Calculated properties

We ran DFT-r2SCAN on Mn$_{2}$Co$_{4}$Zn$_{3}$ intermetallic (P$\bar{3}$m1, no. 164) and found that its resistivity times mean free path along worst axis is 12.4 ×10⁻¹⁶ Ω m² and its spin polarisation of current is 67 %.
We ran DFT-r2SCAN on Zr6FeAl2H10 (P-62c) and found that its resistivity times mean free path along worst axis is 63.2 ×10⁻¹⁶ Ω m².
When the thorium protactinium nickel arsenide ThPaNi$_{2}$As$_{2}$ (P$\bar{3}$m1, no. 164) is calculated with DFT-r2SCAN, the resistivity times mean free path along worst axis is 35.7 ×10⁻¹⁶ Ω m².
When HfZr$_{2}$In$_{3}$ intermetallic (Cmmm, no. 65) is calculated with DFT-r2SCAN, the resistivity times mean free path along worst axis is 16.3 ×10⁻¹⁶ Ω m².
When Nb$_{2}$IrGa$_{3}$ intermetallic (P6$_{3}$/mmc, no. 194) is calculated with DFT-r2SCAN, the resistivity times mean free path along worst axis is 28.4 ×10⁻¹⁶ Ω m².
When ScPd$_{6}$Pt intermetallic (P4/mmm, no. 123) is calculated with DFT-r2SCAN, the resistivity times mean free path along worst axis is 12.2 ×10⁻¹⁶ Ω m².
When Au8 Ge1 Sb2 (C2/m, no. 12) is calculated with DFT-r2SCAN, the resistivity times mean free path along worst axis is 21.0 ×10⁻¹⁶ Ω m².
We ran DFT-r2SCAN on Cr$_{3}$Ni$_{12}$Zn intermetallic (P4/mmm, no. 123) and found that its resistivity times mean free path along worst axis is 45.8 ×10⁻¹⁶ Ω m² and its spin polarisation of current is 9 %.
We ran DFT-r2SCAN on Nb2W (I4/mmm) and found that its resistivity times mean free path along worst axis is 8.26 ×10⁻¹⁶ Ω m².
We ran DFT-r2SCAN on La2Pt4GeSi3 (P-4m2) and found that its resistivity times mean free path along worst axis is 55.0 ×10⁻¹⁶ Ω m².
When Y$_{3}$RhPt$_{2}$Sn$_{3}$ intermetallic (P$\bar{6}$2m, no. 189) is calculated with DFT-r2SCAN, the resistivity times mean free path along worst axis is 36.6 ×10⁻¹⁶ Ω m².
We ran DFT-r2SCAN on Ni5InTe (P4/mmm) and found that its resistivity times mean free path along worst axis is 15.7 ×10⁻¹⁶ Ω m².
We ran DFT-r2SCAN on Mg$_{2}$Pt$_{2}$Ga$_{3}$ intermetallic (C2/m, no. 12) and found that its resistivity times mean free path along worst axis is 27.3 ×10⁻¹⁶ Ω m².
When NaPu2F8 (P-1) is calculated with r²SCAN+U, the resistivity times mean free path along worst axis is 497 ×10⁻¹⁶ Ω m² and the spin polarisation of current is 100 %.
When the calcium nickel zinc arsenide Ca$_{2}$Ni$_{7}$ZnAs$_{3}$ (I$\bar{4}$m2, no. 119) is calculated with DFT-r2SCAN, the resistivity times mean free path along worst axis is 140 ×10⁻¹⁶ Ω m² and the spin polarisation of current is 24 %.
We ran DFT-r2SCAN on C1 Ga2 Mn4 N1 (P$\bar{3}$m1, no. 164) and found that its resistivity times mean free path along worst axis is 158 ×10⁻¹⁶ Ω m².
We ran DFT-r2SCAN on the calcium palladium silicide Ca$_{2}$Pd$_{3}$Si$_{5}$ (Ibam, no. 72) and found that its resistivity times mean free path along worst axis is 28.4 ×10⁻¹⁶ Ω m².
When the palladium platinum bismuth phosphide PdPt$_{7}$Bi$_{2}$P$_{2}$ (I4/mmm, no. 139) is calculated with DFT-r2SCAN, the resistivity times mean free path along worst axis is 26.0 ×10⁻¹⁶ Ω m².
When the barium yttrium palladium selenide BaYPdSe$_{3}$ (P2$_{1}$/m, no. 11) is calculated with r²SCAN+rVV10, the resistivity times mean free path along worst axis is 994 ×10⁻¹⁶ Ω m².
We ran DFT-r2SCAN on SrMg$_{2}$Al$_{9}$ intermetallic (R$\bar{3}$m, no. 166) and found that its resistivity times mean free path along worst axis is 12.2 ×10⁻¹⁶ Ω m².
When the chromium zirconium oxide Cr$_{2}$ZrO$_{7}$ (Pnnm, no. 58) is calculated with r²SCAN+U, the resistivity times mean free path along worst axis is 829 ×10⁻¹⁶ Ω m² and the spin polarisation of current is 100 %.
When Zr$_{4}$MnRu$_{3}$ intermetallic (P4/mmm, no. 123) is calculated with DFT-r2SCAN, the resistivity times mean free path along worst axis is 18.8 ×10⁻¹⁶ Ω m² and the spin polarisation of current is 17 %.
We ran r²SCAN+rVV10 on the calcium lanthanum yttrium telluride Ca$_{2}$LaYTe$_{4}$ (P2/m, no. 10) and found that its resistivity times mean free path along worst axis is 31.6 ×10⁻¹⁶ Ω m².
When the lanthanum tin antimonide LaSnSb$_{3}$ (Pbcm, no. 57) is calculated with r²SCAN+rVV10, the resistivity times mean free path along worst axis is 117 ×10⁻¹⁶ Ω m².